Simulation summary

trigonal HfSSe (space group P3m1) by optB88-vdW → computed band gap 0.78 eV